We ran r²SCAN on an In atom (bonded to 5 O; 3.69 Å from the defect) at an O vacancy holding one H (charge -1; as H on metal; the missing O was bonded to 2 In and 1 Zn; nearest metals Ga at 1.1 Å, Zn at 1.8 Å, Zn at 2.0 Å, In at 3.3 Å and Zn at 3.4 Å) in amorphous In-Ga-Zn oxide (In:Ga:Zn = 3:1:1) (remark: not checked against measurements; a learned potential made the glass; it may ionize in a larger cell; metals trap two of the electrons, and in HSE06 such forms are almost never as stable as charge +1; without the cell's charged background, about 0.2 eV higher per unit of positive charge; with the core hole its sign may differ) and found that its initial-state contribution to the In 1s binding energy shift from the average over In atoms in the defect-free film is 0.04 eV and its In 1s binding energy shift in the initial-state approximation, relative to the same atom without the defect is -0.10 eV.

When an In atom (bonded to 6 O; 2.95 Å from the defect) at an O vacancy holding one H (charge -1; as H on metal; the missing O was bonded to 2 In and 1 Ga; nearest metals Ga at 2.1 Å, Ga at 2.3 Å, In at 2.6 Å, In at 2.8 Å and In at 3.5 Å) in amorphous form of InGaZnO₄ is calculated with r²SCAN (remark: not checked against measurements; a learned potential made the glass; it may ionize in a larger cell; metals trap two of the electrons, and in HSE06 such forms are almost never as stable as charge +1; without the cell's charged background, about 0.2 eV higher per unit of positive charge; with the core hole its sign may differ), the initial-state contribution to the In 1s binding energy shift from the average over In atoms in the defect-free film is 0.08 eV and the In 1s binding energy shift in the initial-state approximation, relative to the same atom without the defect is -0.15 eV.

When an In atom (bonded to 5 O and 1 H; to 6 O without the defect; 1.96 Å from the defect) at interstitial H (charge -1; as H on metal; nearest metals In at 1.9 Å, In at 2.0 Å, Ga at 2.6 Å, In at 2.9 Å and Ga at 3.4 Å) in non-crystalline In-Ga oxide of metal composition In:Ga = 1:1 is calculated with r²SCAN (remark: not checked against measurements; a learned potential made the glass; usually not the lowest form at this charge; includes a lasting rearrangement of the glass; without the cell's charged background, about 0.2 eV higher per unit of positive charge; with the core hole its sign may differ), the initial-state contribution to the In 1s binding energy shift from the average over In atoms in the defect-free film is 0.37 eV and the In 1s binding energy shift in the initial-state approximation, relative to the same atom without the defect is 0.06 eV.

When an In atom (bonded to 4 O; 2.60 Å from the defect) at interstitial H (charge -1; as a hydroxyl; nearest metals In at 2.6 Å, In at 2.8 Å, In at 2.8 Å, In at 2.9 Å and Ga at 3.0 Å) in non-crystalline In-Ga oxide of metal composition In:Ga = 3:1 is calculated with r²SCAN (remark: not checked against measurements; a learned potential made the glass; the structure isn't a minimum in HSE06; it may ionize in a larger cell; metals trap two of the electrons, and in HSE06 such forms are almost never as stable as charge +1; includes a lasting rearrangement of the glass; without the cell's charged background, about 0.2 eV higher per unit of positive charge; with the core hole its sign may differ), the initial-state contribution to the In 1s binding energy shift from the average over In atoms in the defect-free film is 0.62 eV and the In 1s binding energy shift in the initial-state approximation, relative to the same atom without the defect is 0.08 eV.

We ran r²SCAN on an In atom (bonded to 6 O; 3.69 Å from the defect) at an O vacancy (charge 0; the missing O was bonded to 2 In and 1 Ga; nearest metals Ga at 1.4 Å, In at 1.8 Å, In at 2.3 Å, Zn at 2.7 Å and Zn at 3.4 Å) in amorphous InGaZnO_x (In/Ga/Zn molar ratio 4/2/3) (remark: not checked against measurements; a learned potential made the glass; with the core hole its sign may differ) and found that its initial-state contribution to the In 1s binding energy shift from the average over In atoms in the defect-free film is 0.03 eV and its In 1s binding energy shift in the initial-state approximation, relative to the same atom without the defect is -0.03 eV.

We ran r²SCAN on an In atom (bonded to 5 O; 3.47 Å from the defect) at interstitial H (charge -1; as a hydroxyl; nearest metals In at 2.6 Å, Ga at 2.6 Å, In at 2.6 Å, Ga at 2.9 Å and Ga at 3.3 Å) in amorphous InGaZnO_x (In/Ga/Zn molar ratio 1/2/1) (remark: not checked against measurements; a learned potential made the glass; metals trap two of the electrons, and in HSE06 such forms are almost never as stable as charge +1; includes a lasting rearrangement of the glass; without the cell's charged background, about 0.2 eV higher per unit of positive charge; with the core hole its sign may differ) and found that its initial-state contribution to the In 1s binding energy shift from the average over In atoms in the defect-free film is 0.18 eV and its In 1s binding energy shift in the initial-state approximation, relative to the same atom without the defect is 0.13 eV.

We ran r²SCAN on an In atom (neighbours O at 2.07, 2.10, 2.13, 2.15 and 2.38 Å; nearest metal Ga at 3.10 Å) in amorphous In-Ga-Zn oxide (In:Ga:Zn = 1:1:2) (defect-free, quenched sample 3) (remark: not checked against measurements; a learned potential made the glass) and found that its initial-state contribution to the In 1s binding energy shift from the average over In atoms in the defect-free film is 0.12 eV.

When an In atom (neighbours O at 2.11, 2.17, 2.17, 2.20 and 2.32 Å; H at 1.88 Å; nearest metal Ga at 3.11 Å; 1.88 Å from the defect) at interstitial H (charge -1; as H on metal; nearest metals In at 1.9 Å, In at 2.1 Å, Ga at 2.2 Å, Zn at 3.0 Å and Zn at 3.1 Å) in amorphous In-Ga-Zn oxide (In:Ga:Zn = 5:1:3) is calculated with r²SCAN (remark: not checked against measurements; a learned potential made the glass; usually not the lowest form at this charge; without the cell's charged background, about 0.2 eV higher per unit of positive charge; with the core hole its sign may differ), the initial-state contribution to the In 1s binding energy shift from the average over In atoms in the defect-free film is -0.08 eV and the In 1s binding energy shift in the initial-state approximation, relative to the same atom without the defect is -0.44 eV.

We ran r²SCAN on an In atom (bonded to 5 O; 2.83 Å from the defect) at an O vacancy (charge 0; the missing O was bonded to 3 In and 1 Zn; nearest metals In at 2.0 Å, In at 2.4 Å, Zn at 2.6 Å, In at 2.8 Å and Zn at 3.4 Å) in amorphous In-Zn oxide (In:Zn = 1:1) (remark: not checked against measurements; a learned potential made the glass; with the core hole its sign may differ) and found that its initial-state contribution to the In 1s binding energy shift from the average over In atoms in the defect-free film is 0.23 eV and its In 1s binding energy shift in the initial-state approximation, relative to the same atom without the defect is -0.12 eV.

When an In atom (bonded to 5 O; to 4 O without the defect; 3.53 Å from the defect) at interstitial H (charge -1; as H on metal; nearest metals Ga at 1.6 Å, In at 2.5 Å, In at 2.7 Å, Ga at 3.2 Å and Ga at 3.3 Å) in amorphous InGaZnO_x (In/Ga/Zn molar ratio 3/2/1) is calculated with r²SCAN (remark: not checked against measurements; a learned potential made the glass; usually not the lowest form at this charge; includes a lasting rearrangement of the glass; without the cell's charged background, about 0.2 eV higher per unit of positive charge; with the core hole its sign may differ), the initial-state contribution to the In 1s binding energy shift from the average over In atoms in the defect-free film is 0.08 eV and the In 1s binding energy shift in the initial-state approximation, relative to the same atom without the defect is -0.07 eV.

When an In atom (bonded to 5 O; 3.77 Å from the defect) at an O vacancy holding one H (charge -1; as H on metal; the missing O was bonded to 1 Ga and 3 Zn; nearest metals Ga at 1.7 Å, Zn at 2.0 Å, Zn at 2.7 Å, Zn at 3.1 Å and Zn at 3.2 Å) in amorphous InGaZnO_x (In/Ga/Zn molar ratio 1/3/6) is calculated with r²SCAN (remark: not checked against measurements; a learned potential made the glass; it may ionize in a larger cell; metals trap two of the electrons, and in HSE06 such forms are almost never as stable as charge +1; without the cell's charged background, about 0.2 eV higher per unit of positive charge; with the core hole its sign may differ), the initial-state contribution to the In 1s binding energy shift from the average over In atoms in the defect-free film is 0.06 eV and the In 1s binding energy shift in the initial-state approximation, relative to the same atom without the defect is -0.14 eV.

We ran r²SCAN on an In atom (neighbours O at 2.09, 2.13, 2.18, 2.18 and 2.18 Å; H at 1.87 Å; nearest metal In at 3.13 Å; 1.87 Å from the defect) at an O vacancy holding one H (charge -1; as H on metal; the missing O was bonded to 3 In; nearest metals In at 1.9 Å, In at 2.0 Å, In at 2.4 Å, In at 2.7 Å and Zn at 4.0 Å) in non-crystalline In-Zn oxide of metal composition In:Zn = 5:1 (remark: not checked against measurements; a learned potential made the glass; the structure isn't a minimum in HSE06; it may ionize in a larger cell; metals trap two of the electrons, and in HSE06 such forms are almost never as stable as charge +1; without the cell's charged background, about 0.2 eV higher per unit of positive charge; with the core hole its sign may differ) and found that its initial-state contribution to the In 1s binding energy shift from the average over In atoms in the defect-free film is -0.59 eV and its In 1s binding energy shift in the initial-state approximation, relative to the same atom without the defect is -0.12 eV.